First-principles data

crystal  space group  system  experiment  method  remark  result
WRuIrCo  Pmmm, #47  uniaxial strain ∥ [100]: -0.75%  -  DFT (PBE)  -  DOS within ~0.2 eV of E_F 0.513 states/eV per atom; ⟨v_F⟩ 4.755 10⁵ m/s
B2 ScRu  Pm-3m, #221  -  Young's modulus = 155 GPa (B2)  r2SCAN meta-GGA  -  DOS within ~0.2 eV of E_F 0.804 states/eV per atom; ⟨v_F⟩ 5.852 10⁵ m/s; Hill-averaged shear modulus G_H 56.62 GPa; VRH Young's modulus 151.1 GPa; single-crystal elastic constant C11 257.6 GPa; single-crystal elastic constant C12 99.10 GPa
RbC8  P6/mmm  -  -  DFT (PBEsol)  -  DOS within ~0.2 eV of E_F 0.238 states/eV per atom; Hill-averaged shear modulus G_H 70.31 GPa; VRH Young's modulus 172.0 GPa; single-crystal elastic constant C11 606.7 GPa; single-crystal elastic constant C12 88.31 GPa; single-crystal elastic constant C13 13.12 GPa
TiTaRuCo5  Pmm2, #25  (100) biaxial strain, ε = +2%  -  r2SCAN meta-GGA  -  DOS within ~0.2 eV of E_F 0.979 states/eV per atom; total energy per atom referenced to zero strain 10.36 meV per atom; average in-plane normal stress (+ tensile, − compressive) 6.861 GPa
NiAs-type titanium arsenide  -  (0001) biaxial strain, ε = -0.8%  -  DFT (PBE)  -  DOS within ~0.2 eV of E_F 0.846 states/eV per atom; ⟨v_F⟩ 2.888 10⁵ m/s; total energy per atom referenced to zero strain 0.938 meV per atom; average in-plane normal stress (+ tensile, − compressive) -1.109 GPa
CdSnSSe  Pmm2, #25  -  -  DFT (PBE)  -  DOS within ~0.2 eV of E_F 0.162 states/eV per atom
Bi2RuTiO6  P4/mmm  -  -  DFT (PBE)  -  DOS within ~0.2 eV of E_F 0.464 states/eV per atom; DOS spin polarization near E_F -11.55 %; largest local magnetic moment (spin contribution) 0.249 Bohr magnetons
AuCu6  R-3m  -0.5% uniaxial strain along [0001]  -  DFT (PBEsol)  -  DOS within ~0.2 eV of E_F 0.302 states/eV per atom; total energy per atom referenced to zero strain 0.227 meV per atom
FePtPdNi  Pmmm, #47  biaxially strained by -3.6% in the (010) plane, cell otherwise fixed  -  DFT (PBE)  -  DOS within ~0.2 eV of E_F 0.860 states/eV per atom; ⟨v_F⟩ 3.253 10⁵ m/s; DOS spin polarization near E_F -52.74 %; largest local magnetic moment (spin contribution) 3.070 Bohr magnetons; total energy per atom referenced to zero strain 53.89 meV per atom; average in-plane normal stress (+ tensile, − compressive) -19.04 GPa
CrCo3  R-3m, #166  -  -  r2SCAN meta-GGA  -  DOS within ~0.2 eV of E_F 0.822 states/eV per atom; ⟨v_F⟩ 3.780 10⁵ m/s; DOS spin polarization near E_F -17.63 %; largest local magnetic moment (spin contribution) 1.889 Bohr magnetons
CaHgF3  R3c, #161  -  -  DFT (PBEsol)  -  DOS within ~0.2 eV of E_F 0.429 states/eV per atom
TiNbSi2  R-3m, #166  -  -  DFT (PBEsol)  -  DOS within ~0.2 eV of E_F 0.589 states/eV per atom; ⟨v_F⟩ 3.587 10⁵ m/s; orientationally averaged unscreened plasma frequency 3.742 eV; ab-plane unscreened plasma frequency 4.023 eV; Drude plasma energy ħω_p along the c axis 3.104 eV; ρ × λ (directional average) 13.80 10⁻¹⁶ Ω m²
TaWTe4  -  free-standing 2D crystal, in-plane ε_xx = ε_yy = -2%  -  revPBE  -  DOS within ~0.2 eV of E_F 0.662 states/eV per atom
NbMo  Imma, #74  -  -  DFT-LDA  -  DOS within ~0.2 eV of E_F 0.613 states/eV per atom; ⟨v_F⟩ 6.786 10⁵ m/s
NbSnS4  C2/m, #12  -  -  rev-vdW-DF2  -  DOS within ~0.2 eV of E_F 0.415 states/eV per atom
Sr2NbTiO6  P4/mmm, #123  +2.25% [110]/[001] shear strain  -  AM05  -  DOS within ~0.2 eV of E_F 0.199 states/eV per atom
Sc4CdPb  P-6m2, #187  uniaxial strain ∥ [1-100]: +1%  -  DFT (PBEsol)  -  DOS within ~0.2 eV of E_F 1.389 states/eV per atom; total energy per atom referenced to zero strain 0.437 meV per atom; uniaxial stress (tension positive) 0.741 GPa
Ru2NS  Pmm2  -  -  revPBE  -  DOS within ~0.2 eV of E_F 0.571 states/eV per atom; ⟨v_F⟩ 3.420 10⁵ m/s
Fe5Co3Mn2  P4/mmm, #123  -  -  DFT-LDA  doubtful  DOS within ~0.2 eV of E_F 1.392 states/eV per atom; DOS spin polarization near E_F -12.21 %
Al2PBr  R-3m  -  -  DFT-LDA  -  DOS within ~0.2 eV of E_F 0.433 states/eV per atom
TbLaTe6  -  free-standing 2D crystal, in-plane ε_xx = ε_yy = -0.8%  -  r2SCAN meta-GGA  -  DOS within ~0.2 eV of E_F 0.217 states/eV per atom; DOS spin polarization near E_F -13.48 %; largest local magnetic moment (spin contribution) 5.970 Bohr magnetons
LaHg  Pm-3m, #221  constrained to the LaZn lattice  -  DFT (PBEsol)  -  DOS within ~0.2 eV of E_F 1.159 states/eV per atom; ⟨v_F⟩ 4.445 10⁵ m/s
AlTaCSi  R3m, #160  constrained to the HfTaCSi lattice  -  DFT (PBEsol)  -  DOS within ~0.2 eV of E_F 0.318 states/eV per atom; ⟨v_F⟩ 5.832 10⁵ m/s
Fe2Co3Pt  Cmmm  +0.8% biaxial strain in the (100) plane  -  DFT (PBEsol)  -  DOS within ~0.2 eV of E_F 0.876 states/eV per atom; DOS spin polarization near E_F -64.67 %; largest local magnetic moment (spin contribution) 2.734 Bohr magnetons; total energy per atom referenced to zero strain 1.985 meV per atom; average in-plane normal stress (+ tensile, − compressive) 3.442 GPa
LiCrRu2  Fm-3m, #225  biaxially strained by +1% in the (001) plane, cell otherwise fixed  -  WC  -  DOS within ~0.2 eV of E_F 0.833 states/eV per atom; ⟨v_F⟩ 3.404 10⁵ m/s
Bi3As5  R3m, #160  pressurized to 1 GPa  -  DFT (PBEsol)  doubtful  DOS within ~0.2 eV of E_F 0.087 states/eV per atom
IrCo2NiPt4  P4/mmm, #123  -  -  r2SCAN meta-GGA  -  DOS within ~0.2 eV of E_F 0.707 states/eV per atom; DOS spin polarization near E_F -23.76 %; largest local magnetic moment (spin contribution) 2.119 Bohr magnetons
CaAu2Si2  I4/mmm, #139  pressurized to 6 GPa  -  DFT-LDA  -  DOS within ~0.2 eV of E_F 0.259 states/eV per atom
RuFe2Ni  P4/mmm, #123  pressurized to 10 GPa  -  DFT-LDA  -  DOS within ~0.2 eV of E_F 1.270 states/eV per atom; DOS spin polarization near E_F -6.46 %; largest local magnetic moment (spin contribution) 2.052 Bohr magnetons
RhCo  P-6m2, #187  biaxially strained by +2.4% in the (10-10) plane, cell otherwise fixed  -  rSCAN  -  DOS within ~0.2 eV of E_F 0.843 states/eV per atom; ⟨v_F⟩ 4.376 10⁵ m/s; DOS spin polarization near E_F -52.19 %; largest local magnetic moment (spin contribution) 2.120 Bohr magnetons
La2ScTiO6  P4/mmm, #123  pressurized to 8 GPa  -  RPBE  -  DOS within ~0.2 eV of E_F 0.383 states/eV per atom; DOS spin polarization near E_F 28.73 %
MgGe2SnSe5  P3m1  -  -  WC  doubtful  DOS within ~0.2 eV of E_F 0.210 states/eV per atom